Simulation summary

orthorhombic U3YP4 (Cmmm) / r²SCAN / interband ε2 (0.5 eV): 25 / interband ε2 (0.75 eV): 18 / interband ε2 (1 eV): 13 / interband ε2 (1.25 eV): 10 / interband ε2 (1.5 eV): 8.1 / interband ε2 (2 eV): 8.0
tetragonal Be(NO3)2·4H2O (I-42d) / r2SCAN+rVV10 / bulk modulus: 26 GPa
monoclinic AuK2At (P21/m) / r2SCAN+rVV10 / formation energy: -0.84 eV/atom
orthorhombic PdRhRuNb (Pmmm) / r²SCAN / field gradient Vzz (Nb): -0.85 ×10²¹ V/m² / field gradient's asymmetry (Nb): 0.63 / quadrupole coupling size (Nb): 6.60 MHz / highest NQR line (Nb): 1.06 MHz / field gradient Vzz (Ru): -4.13 ×10²¹ V/m² / field gradient's asymmetry (Ru): 0.44
monoclinic Rb2H3PO8Se (Pc) / r²SCAN / electron density of states mass: 0.68 m_e / effective density of conduction states at 300 K: 1.4e+19 per cm³ / distance to the next conduction band: 0.95 eV / hole mass: 11 m_e / hole density of states mass: 9.5 m_e / effective density of valence states at 300 K: 7.3e+20 per cm³
tetragonal CuLaP2 (P4/nmm) / r²SCAN / unscreened plasma energy of free electrons: 4.89 eV / least unscreened plasma energy over polarisations: 0.91 eV / lowest plasmon: 15.40 eV / sunlight absorbed by an opaque piece: 49 % / daylight through a 10 nm film: 39 % / width of hyperbolic range: 1.12 eV
tetragonal Sn2RuNiTa2 (I-42d) / r²SCAN / gap slope with pressure: -3.5 meV/GPa / calculated gap slope with log volume: 0.60 eV / calculated least direct gap slope with log volume: 0.73 eV / hydrostatic bulk modulus: 173 GPa
tetragonal Sn3Ru4Nb (I4/mmm) / r²SCAN / resistivity times mean free path along worst axis: 58.6 ×10⁻¹⁶ Ω m² / spin polarisation of current: 44 %
ThCoGa4 (Cmcm) / r²SCAN / plasma frequency: 4.04 eV / rms Fermi velocity: 5.23 ×10⁵ m/s / resistivity times mean free path: 17.2 ×10⁻¹⁶ Ω m² / lowest plasma frequency: 2.92 eV / highest plasma frequency: 4.50 eV / resistivity times mean free path along best axis: 13.9 ×10⁻¹⁶ Ω m²
orthorhombic ZnLa3O (Cmcm) / r2SCAN+rVV10 / mean Bader basin volume (La): 26.8 Å³ / mean Bader basin volume (Zn): 30.4 Å³ / mean Bader basin volume (O): 13.1 Å³
Ti3NTe (Cmcm) / r²SCAN / states at the Fermi level: 0.77 per eV per atom
monoclinic V3BrCl7 (Cm) / r2SCAN+U+rVV10 / mean Bader charge (V): 1.64 e / mean Bader charge (Br): -0.56 e / mean Bader charge (Cl): -0.62 e